Simulation summary

With PBE, we obtain for VNiSi₄ (vanadium nickel silicide) (R-3m) a density of states within about 0.2 eV of the Fermi level of 0.556 states/eV per atom.
With PBE, we obtain for Hf₂Ti₃C₂N₃ (Imm2) a density of states within about 0.2 eV of the Fermi level of 0.348 states/eV per atom.
Calculations on BaFeCoAs₂ (barium iron cobalt arsenide) (I-4m2) (ε_biax = +2.4% in the (100) plane) with PBE yield a density of states within about 0.2 eV of the Fermi level of 0.589 states/eV per atom, an energy relative to the unstrained cell of 10.23 meV/atom and a mean in-plane stress, positive in tension of 3.372 GPa.
Measurements on MnO (Fm-3m) find an ordered moment of 5 μB (for Mn, neutron diffraction). Calculations on MnO (manganese oxide) (P4₂/mmc) with PBE (remark: not the ground state) yield a density of states within about 0.2 eV of the Fermi level of 0.529 states/eV per atom, a mean Fermi velocity of 2.959 10⁵ m/s, a spin polarisation near the Fermi level of 16.74 % and a largest spin moment on one atom of 2.985 μB.